Simulation summary

1. RbIF (I4/mmm), on the lattice of CsIF: PBEsol (remark: without LO-TO splitting) top optical phonon 251 cm-1
2. MgZnPb2As4 (I-4): vdW-DF2 lowest optical phonon at the zone centre (negative if imaginary) 45.02 cm⁻¹
3. AlBN2 (Pmc2_1), (001) biaxial strain, ε = +1%: r2SCAN lattice constant a 2.853 Å, lattice constant b 5.053 Å, lattice constant c 4.530 Å, density 3.346 g/cm³, mean distance to the nearest neighbour 1.667 Å, shortest distance from B to its first shell of neighbours 1.560 Å
4. V5Pt intermetallic (Cmmm): MACE-MPA-0 (machine-learned potential) bulk modulus 215 GPa
5. yttrium scandium copper silicide Y3ScCu4Si4 (C2/m): PBEsol energy of formation -0.70 eV/atom
6. CuIn2 intermetallic (Fm-3m): rMS-RPBEl density of states within about 0.4 eV of the Fermi level 0.325 states/eV per atom
7. K2CdSiS3Te (Cm): r2SCAN volume 28.7 Å³/atom
8. silver copper iodide AgCu2I4 (P-42m), (001) biaxial strain, ε = +1.2%: r2SCAN lowest optical phonon at the zone centre (negative if imaginary) 42.89 cm⁻¹
9. Cd3In3P3SeS2 (Cm): HSE06 energy of formation -0.54 eV/atom
10. Cu3Au-type Cu3Pt: r2SCAN density of states within about 0.2 eV of the Fermi level 0.418 states/eV per atom, mean Fermi velocity 5.615 10⁵ m/s, shear modulus (Hill average) 59.88 GPa, Young's modulus (Hill average) 162.5 GPa, elastic constant C11 237.1 GPa, elastic constant C12 165.2 GPa
11. Ta6CuSn intermetallic (Pm-3): PBEsol bulk modulus 195 GPa
12. BaPt2Zn2 intermetallic (I4/mmm), P = 2 GPa: CHGNet 0.3.0 (machine-learned potential) volume 21.0 Å³/atom
13. CaYSeS (R3m): HSE06 calculated band gap 0.00 eV
14. Sc2RhPt (P4/mmm): HSE06 volume 17.1 Å³/atom
15. CsHF (C2/m), uniaxially strained by +1.5% along [100], zero transverse strain: PBEsol lowest optical phonon at the zone centre (negative if imaginary) 35.47 cm⁻¹, mean electronic relative permittivity 2.175, long-wavelength refractive index (mean over directions) 1.475
16. ZrMoGe2Sb2 (P4mm): HSE06 energy of formation -0.37 eV/atom